Calculated properties

* Rb2Cu2TeS in Pmmn, (001) surface: r2SCAN IP 3.41 eV
* (110) chalcopyrite CuGaS2 surface: r2SCAN+rVV10 IP 5.52 eV
* (100) monoclinic SiTeS surface in P21/c: r2SCAN+rVV10 IP 5.83 eV
* (10-14) rhombohedral NiTh(BO3)2 surface in R-3: r2SCAN+U IP 6.16 eV
* ζ-V2O5 in C2/m, (201) surface: r2SCAN IP 8.66 eV
* TiP2O6F2 in P-3m1, (0001) surface: r2SCAN+D4 IP 8.17 eV
* (110) monoclinic LaSiO3 surface in P21/c: r2SCAN IP 5.43 eV
* (110) orthorhombic CdIn2GeP4 surface in Pmn21: r2SCAN+rVV10 IP 5.40 eV
* SrAl2Te4 in I422, (100) surface: r2SCAN IP 5.83 eV
* (010) monoclinic Li4ZnTeO6 surface in C2/m: r2SCAN IP 5.48 eV
* (0001) rhombohedral CaLaAlGeTe2 surface in R-3m: r2SCAN+rVV10 IP 6.05 eV
* (10-1) monoclinic SrO2 surface in C2/c: r2SCAN IP 4.66 eV